First-principles data

| Crystal | Symmetry | Theory | Volume per atom [Å³/atom] |
|---|---|---|---|
| Fe-Co-Pd compound FeCoPd2 | Fm-3m, no. 225 | PBEsol | 13.1 |